Calculated properties

Formula, Space group, System, Theory, Average volume per atom [Å3/atom]
CaGa₂In₂, P3̄m1, -, SCAN, 25
CSi₇, Amm2, -, PET-OMat-S (machine-learned potential), 18
NaY2AgSe4, P2/m, -1% uniaxial strain along [010], PBEsol, 24
AuGeTe₄, C2/m, "biaxial ε∥ = -2.4%, (010) plane", HSE06, 26
ordered Cd₀.₅Zn₀.₅Au, P4/mmm, -, MACE-MPA-0 (machine-learned potential), 18
InGaAl2P4, P-42m, +1.6% uniaxial strain along [001], HSE06, 22
MoNb₄Ta, Cmmm, +1% uniaxial deformation along [100], PBEsol, 17
AlO₆Sc₃, R3, -, MACE-MPA-0 (machine-learned potential), 11
Be₃S₂SnTe₂, P3m1, external pressure of 6 GPa, r2SCAN+SOC, 19
BiO₁₂Y₆, R3̄, "biaxial ε∥ = -1.5%, (112̄0) plane", MACE-MPA-0 (machine-learned potential), 14
Co₃CsK₂Se₆, C2/m, -, r2SCAN, 22
AsPSe₈Y₂, C2, -, rVV10, 27
ordered Hg₀.₂₅Zn₀.₇₅S, P4̄3m, -, MACE-MPA-0+D3(BJ) (machine-learned potential), 21
Ge₂SbTi₃Zr₃, P6̄2m, -, vdW-DF3-opt2, 19
SrPdF6, Fm-3m, +1% biaxial strain in the (001) plane, LDA, 19
CdNi₄Sc, F4̄3m, -1% uniaxial deformation along [001], PBEsol, 13
C₃HfTaV, Imm2, -, MS-B86bl, 11
Rb2Ca2H4ClF, I4/mmm, -, r2SCAN, 20
In₃SbSe₂, Immm, external pressure of 0.5 GPa, PET-OMat-S (machine-learned potential), 27
Hg₂Mg₂Se₃Te, R3m, -, r2SCANh, 29
Mo₃PdSe₈, R3̄, -, HSE06, 20
GaIn₂Sb₃, Cmc2₁, -, PBEsol, 33
Al₂IrRu₃Ti₂, P4/mmm, -, OFR2, 14
AsIn₄N₂P, I4̄, "biaxial ε∥ = -1.5%, (001) plane", optB88-vdW, 21